Simulation summary

(0001) face of 4H-SiC with each surface silicon capped by a single OH group, band of the Si-O stretch of OH bonded to Si (the lower in wavenumber of 2 such; 11 modes per cell), simulation cell of 1.0 nm² by DFT (PBEsol) (remark: not checked against measurements; an idealized termination; rough, from few k-points) → infrared intensity (per cell, summed over both in-plane directions) 290 km/mol
oxidative attack of Br2 on the Al–As bond of the Al(OH)2(H2O)–AsH2 cluster model of AlAs in water, stepwise oxidative pathway, 1 M etchant, 3 added explicit waters by ωB97M-V/C-PCM//B3LYP-D4 (remark: this method missed its lab check; rough, as its top isn't a saddle; the metal has fewer neighbors than in many solids, so may react far more easily than its film; the metal may hold too few waters; ωB97M-V's barriers on metals are below measured ones) → Gibbs energy barrier at 25 °C (largest rise from the reactants or any minimum reached first) 15.0 kJ/mol, log10 of the Eyring rate per bond in s⁻¹ (25 °C, 1 mol/L of etchant) 10.2
wurtzite aluminum nitride in P6_3mc, Si-for-Al substitution neighboring a Be-for-Al substitution (Si_{Al}–Be_{Al}), lowest-energy configuration for each charge state by DFT (r2SCAN) (remark: not checked against measurements) → lowest principal value of the elastic dipole (positive if it expands the crystal) (charge +1, Fermi level at the valence band top) -11.4 eV, middle principal value of the elastic dipole (positive if it expands the crystal) (charge +1, Fermi level at the valence band top) -11.3 eV, highest principal value of the elastic dipole (positive if it expands the crystal) (charge +1, Fermi level at the valence band top) 1.5 eV
magnesium- and titanium-codoped wurtzite GaN, with 8.33% and 8.33% of cation sites occupied, respectively, film orientation (0001), biaxial strain +2%, one Ga40Mg4Ti4N48 SQS, switching path: uniform, via layered hexagonal by r²SCAN+rVV10 → mean travel of the anions relative to the cations 1.177 Å, effective charge of an anion over its travel -3.08 e
PF3* dissociation to PF2* and F* on NiSi(010) with mixed Ni/Si termination (indexed with b < a < c) by optB88-vdW//rev-vdW-DF2 (remark: not checked against measurements) → reaction energy (each species adsorbed separately) -1.06 eV
a-GaZnO (Ga:Zn = 5:1), O atom (bonded to 2 Ga; 2.50 Å from the defect) at an O vacancy (charge +2; the missing O was bonded to 3 Ga; nearest metals Ga at 2.0 Å, Ga at 2.1 Å, Ga at 2.7 Å, Ga at 2.7 Å and Zn at 3.2 Å) by DFT (r2SCAN) (remark: such values missed their lab check; a learned potential made the glass; the sign means little, as η is near 1) → quadrupole coupling C_Q of ¹⁷O -4.58 MHz, field-gradient asymmetry η 0.92
O3 adsorbed on the (111) face of iridium already covered with 1.9 cyclopentadienyl ligands per square nanometer, A = 1.61 nm² by RPBE//rev-vdW-DF2 (remark: the same calculation in rev-vdW-DF2 missed its lab check on clean surfaces; includes a transfer of charge that depends on the cell, and is probably overstated; an adsorbed state may be short-lived; only a state on top of the layer, and a chemisorbed one may have been missed; it may split as it lands; the layer has a lower arrangement that the search missed) → adsorption energy (negative if bound) -0.55 eV
a free-standing (101) film of 4 cation layers cut from polar orthorhombic (Pca21) Hf0.5Zr0.5O2, polar axis c, Hf and Zr in alternate planes, with 3 H2O taken up on each face and 1 × (H⁺ taken off on the positive face and H⁺ added on the negative face) per 37 Å² cell by r²SCAN on r²SCAN+rVV10 geometries (remark: not checked against measurements; the bare film is only metastable) → energy change from the bare film (per cell, taking up H2O, negative if favorable) -9.129 eV
clean anatase TiO2(101), C atom (in C3H7O; bonded to 3 H and C; one of 2 alike) of the adsorbed product of the step Ti(OiPr)4 → Ti(OiPr)3* + OiPr*, areal coverage of 0.86 per square nanometer by PBEsol ΔSCF on r²SCAN+rVV10 geometries (remark: not checked against measurements; the product may have lower forms) → core-level C 1s binding-energy shift (relative to C bonded to 3 H and C in gaseous Ti(OiPr)4) 0.01 eV
aqueous cleavage of the Ge-S bond of Ge(OH)3-SGeH3 (a cluster model of sulfur-passivated germanium) by HF, plus 3 explicit H2O, etchant conc. 1 M, proceeding associatively by PBE0-D3(BJ)/SMD//B3LYP-D4 (remark: this method missed its lab check) → Gibbs energy of the reactant complex relative to the separated reactants (25 °C) 13.6 kJ/mol, Gibbs energy of the first transition state relative to the separated reactants (Ge-F forms and H transfer, 25 °C) 45.4 kJ/mol, Gibbs energy of the first intermediate relative to the separated reactants (adduct, 25 °C) 28.5 kJ/mol, Gibbs energy of the second transition state relative to the separated reactants (H transfer, 25 °C) 67.3 kJ/mol, Gibbs energy of the second intermediate relative to the separated reactants (adduct, 25 °C) 64.6 kJ/mol
cadmium telluride in F-43m, (110)[001] shear loading, all other σij = 0 by RPBE → true shear stress (at 1.4% shear strain) 0.25 GPa, true shear stress (at 3.5% shear strain) 0.62 GPa, true shear stress (at 7% shear strain) 1.23 GPa, true shear stress (at 10.5% shear strain) 1.85 GPa, true shear stress (at 14% shear strain) 2.46 GPa, true shear stress (at 17.5% shear strain) 3.06 GPa
ruthenium metal in P6_3/mmc, Hf randomly substituted for Ru, N_defects/N_sites = 3.1/100, static ions, directional average by LDA + Kubo-Greenwood on PBEsol geometries → residual resistivity 13.1 μΩ cm, residual resistivity per defect concentration 4.2 μΩ cm per % of sites
zinc-blende GeSi in F-43m, Co on Si's site, ordered model, neutral, 1 unpaired electron, 1e20 defects/cm³ by HSE06 (partly with r²SCAN force constants) + T-matrix and Boltzmann transport (remark: the same calculation in r2SCAN missed its lab check; leaves out scattering by the defect's spin or reorientation; rough, as its electronic state depends on the k-points; the real, disordered material conducts heat much less well) → lattice thermal conductivity at 200 K 40.7 W/(m K), lattice thermal conductivity at 400 K 26.5 W/(m K), lattice thermal conductivity at 600 K 21.2 W/(m K)
rhodium (111) surface, bare before adsorption, with 16.1 × 10¹⁴ O atoms/cm² adsorbed, reaction H2O(g) → O(surface) + H2(g), cell area 0.75 nm² by RPBE//r²SCAN+rVV10 (remark: r2SCAN+rVV10 missed its lab check; r2SCAN+rVV10's magnetism here may be an artefact) → mean reaction energy (from zero up to this coverage) 1.59 eV
oxidation by aqueous HO2⁻ of the Ge–Ge bond in germanium modeled as a GeH2(GeH3)–GeH3 cluster, concerted oxidation with 4 additional explicit waters, etchant concentration 1 mol L⁻¹ by ωB97M-V/SMD//B3LYP-D4 (remark: this method missed its lab check) → electronic energy of the reactant complex relative to the separated reactants -28.0 kJ/mol, electronic energy of the product complex relative to the separated reactants -373.2 kJ/mol
α-cristobalite SiO2(101) slab bearing 4.9 single silanols (≡Si-OH) per square nanometer of surface, band of the bend of OH bonded to Si (mixed with the torsion of OH bonded to Si; the lower in wavenumber of 2 such; one mode per cell) at the reacting site after the step O-HfI3* + NH3 → O-HfI2(NH2)* + HI (earlier: HfI4 binds at O-H and loses I as HI), simulation cell of 1.6 nm² by DFT (PBEsol) (remark: such values missed their lab check in r2SCAN+rVV10; another conformer than in r2SCAN+rVV10; the product may have lower forms) → harmonic wavenumber 864 cm-1
Pd2Si in P-62m, free-standing 0.96 nm diameter [2-1-10] nanowire, 33 atoms per repeat, as Pd22Si11, 300 K, current along the wire by RPBE on rescaled r²SCAN geometries (remark: not checked against measurements; partly reconstructed from the ideal cut; very sensitive to the Fermi level) → ballistic conductance (Fermi level shifted by -0.2 eV) 1.16 G₀, ballistic conductance (Fermi level shifted by -0.1 eV) 2.84 G₀, ballistic conductance (Fermi level shifted by +0.1 eV) 1.54 G₀, ballistic conductance (Fermi level shifted by +0.2 eV) 1.96 G₀
diamond-cubic Ge in Fd-3m, Co on Ge's site, at the measured lattice, charge 0, spin 1/2, about C3v symmetry, nucleus: Ge with 4 Ge at 2.44 to 2.45 Å, 6.17 Å from the atom with the most spin, mean of 3 alike by hybrid DFT (HSE06) (remark: may be spin-contaminated; the isotropic part lacks core polarization) → isotropic ⁷³Ge hyperfine coupling a -9.50 MHz, axial ⁷³Ge hyperfine coupling b (A∥ = a + 2b) -0.44 MHz
the reaction SiH2I2* → SiHI2* + H* on Si-terminated NbSi2(10-12) precovered with 13.7 Si per nm², 1.53 nm² cell by r²SCAN+rVV10//rev-vdW-DF2 (remark: the same calculation in rev-vdW-DF2 missed its lab check on clean surfaces' barriers; the layer has a lower arrangement that the search missed) → activation barrier from the adsorbed reactant 0.55 eV, reverse activation barrier from the separately adsorbed products 1.64 eV, energy of the transition state relative to the gas-phase reactant -0.08 eV
baddeleyite-type hafnium dioxide, Sc-for-Hf substitution neighboring a C-for-O substitution (Sc_{Hf}–C_{O}), charge +1, spin 1, on the O site with 3 Hf at a mean 2.08 Å, about C1 symmetry, nucleus: O with 1 C at 1.32 Å, 1 Sc at 2.19 Å and 2 Hf at 2.32 to 2.76 Å, 1.32 Å from the atom with the most spin by PBEsol on HSE06 geometries (remark: the ground state is unsure) → isotropic ¹⁷O hyperfine coupling a -5.22 MHz, axial ¹⁷O hyperfine coupling b (A∥ = a + 2b) 10.9 MHz, quadrupole coupling eQVzz/h of ¹⁷O -5.54 MHz, net spin on the atom (in its Voronoi cell) 0.273 electrons
the reaction Hf(N(CH3)2)3(Cp)* → Hf(cyclo[CCHCHCHCH])(N(CH3)2)3* + H* on Si-terminated HfSi(210) (axes b < c < a) by RPBE//rev-vdW-DF2 (remark: the reactant is unbound in this method, so this means little) → activation barrier from the adsorbed reactant 1.14 eV
surface reaction CN(ad) → C(ad) + N(ad) on Mo(321) with coadsorbed carbon at 9.0 atoms/nm², A = 1.11 nm² by optB88-vdW//rev-vdW-DF2 (remark: not checked against measurements; the surface itself rearranges; the search may have missed a lower arrangement of the layer; may include a further rebuilding of the surface) → reaction energy (each species adsorbed separately) -0.52 eV
N/Cu(110) at a coverage of 5.6 atoms/nm², recoil ejection of N from the surface, outermost N atom with 4 N-Cu bonds to the surface, 5.747 eV recoil along the outward surface normal, 0.72 nm² cell, 0 K, single trajectory by r²SCAN molecular dynamics → kinetic energy of the N along the normal (at 6.21 fs) 4.83 eV, kinetic energy of the N along the normal (at 13.36 fs) 3.17 eV, kinetic energy of the N along the normal (at 21 fs) 1.72 eV, kinetic energy of the N along the normal (at 34.05 fs) 0.84 eV, kinetic energy of the N along the normal (at 50.71 fs) 0.46 eV, kinetic energy of the N along the normal (at 73.17 fs) 0.27 eV
hexagonal lanthanum(III) oxide, C-for-O substitution (C_{O}), spin magnetic moments of 0 and 1 μB in charge states +4 and +3, respectively, metastable in charge state +4 by DD-r²SCAN (remark: one charge is never the lowest (negative U); the host also self-traps holes; such values missed their lab check) → vertical emission energy if radiative (hole capture at charge +3) 1.69 eV, vertical photoionization energy (hole release from charge +4) 4.40 eV
amorphous InGaZnO4 surface model (OH coverage = 6.9 nm⁻²), band of the C-C stretch of CH3 bonded to C (one mode per cell) at the reacting site after the step O-H* + ZnEt2 → O-ZnEt* + C2H6, simulation cell of 1.2 nm² by DFT (PBEsol) (remark: one small patch, and a learned potential made the glass; the product may have lower forms) → mean length of the stretching bonds 1.527 Å
bixbyite In2O3 in Ia-3, Mg on In's site next to Mo on In's site, charge +1, spin 1/2, on the In site with 6 O at a mean 2.18 Å and the In site with 6 O at a mean 2.19 Å, about C1 symmetry, nucleus: Mo with 6 O at 1.81 to 2.20 Å, part of the defect and with the most spin by hybrid DFT (HSE06) (remark: transition-metal guests' couplings missed their lab check; the orbital term is left out, and may be large) → isotropic ⁹⁵Mo hyperfine coupling a 89.9 MHz, axial ⁹⁵Mo hyperfine coupling b (A∥ = a + 2b) 34.9 MHz
ZrN in Fm-3m, randomly placed Mo atoms on Zr sites, 12.0 per 100 lattice sites, or 24% of the Zr sites, atoms at rest, averaged over directions by LDA + Kubo-Greenwood on PBEsol geometries → residual resistivity 197 μΩ cm, residual resistivity per defect concentration 16 μΩ cm per % of sites
amorphous InGaZnO_x (In/Ga/Zn molar ratio 2/1/3), O atom (bonded to 1 In and 3 Zn; 2.45 Å from the defect) at an O vacancy with one H 3.7 Å away (charge +1; as H on metal; the missing O was bonded to 3 In and 2 Zn; the metals nearest to the vacant site are Zn at 2.2 Å, In at 2.2 Å, In at 2.3 Å, In at 2.5 Å and Zn at 2.5 Å) by DFT (r2SCAN) (remark: such values missed their lab check; a learned potential made the glass) → quadrupole coupling C_Q of ¹⁷O -1.94 MHz, field-gradient asymmetry η 0.63
amorphous InGaZnO_x (In/Ga/Zn molar ratio 2/3/1), O atom (bonded to 1 In, 1 Ga and 1 Zn; 3.17 Å from the defect) at an O vacancy (charge 0; the missing O was bonded to 2 In and 2 Ga; nearest metals Ga at 1.7 Å, In at 1.9 Å, Ga at 2.6 Å, In at 2.7 Å and Ga at 3.6 Å) by LAK on r²SCAN geometries (remark: such values missed their lab check; a learned potential made the glass) → quadrupole coupling C_Q of ¹⁷O 5.28 MHz
near-interface Ge vacancy in a pseudomorphic Si0.5Ge0.5/Si(001) heterostructure, distance from interface 1 into the Si0.5Ge0.5: 3.5 Å by hybrid DFT (HSE06) (remark: one site in one model; this method missed its lab check) → transition level above valence band of Si0.5Ge0.5 (-1/-2) 0.42 eV
splitting of Mo(OH)Cl4* into MoCl4* and OH* on the Mo5Si3(110) surface with silicon as the outermost layer by optB88-vdW//rev-vdW-DF2 (remark: this method puts whole depositions too far uphill; a bond is so stretched that an adsorbate may be little more than its pieces) → reaction energy (each species adsorbed separately) -0.48 eV
gas-phase ligand exchange Pt(CH3)2(cod) + Al(N(CH3)2)3 → Pt(N(CH3)2)(CH3)(cod) + Al(N(CH3)2)2(CH3), cod: 1,5-cyclooctadiene by r²SCAN-D4 on a saddle from the learned potential OrbMol-v2 (remark: not checked against measurements; DFT didn't confirm this saddle) → transition-state electronic energy relative to the separated reactants (singlet path) 2.5 kJ/mol